First-principles data

Calculations on a Vac_Se^0 center (3-fold site) in ZrTl2Se3 (P21/m, monoclinic) (24 atoms per supercell, pure elements as reference) with PBEsol yield an E_f of 3.15 eV.
With LDA, we obtain for a neutral B vacancy (site 3 of 3) in AlB2P3 (Pmm2) (48-atom cell, from the pure elements) (remark: doubtful: it includes the strain energy of another functional's geometry) an E_f of 2.10 eV.
With PBEsol, we obtain for a neutral Te-on-Cd antisite (site 7 of 7) in Cd7ZnSe5Te3 (P3m1) (48-atom cell, from the pure elements) an E_f of 2.32 eV.
Calculations on a Mg_Sc^0 center (8-fold site) in Sc3Mg5 (I4/mmm, tetragonal) (32-site supercell, μ_Mg at the Mg-rich limit) with r²SCAN yield an E_f of 0.30 eV.
With r2SCAN+D3(BJ)-ATM, we obtain for a Vac_I^0 center in CdCa2I6 (P-31m, trigonal) (27 atoms per supercell, pure elements as reference) (remark: doubtful: it includes the strain energy of another functional's geometry) an E_f of 3.55 eV.
Calculations on a Vac_Cu^0 center in CuMn2Ge (P4/mmm, tetragonal) (32 atoms per supercell, pure elements as reference) with r²SCAN yield an E_f of 0.82 eV.
With PBEsol, we obtain for a neutral P vacancy in Pa3P4 (I-43d) (28-atom cell, Pa-rich) an E_f of 0.92 eV.
Calculations on a Vac_Y^0 center in Bi3Y4 (I-43d, cubic) (28-site supercell, μ_Y at the Y-rich limit) with r²SCAN yield an E_f of 0.74 eV.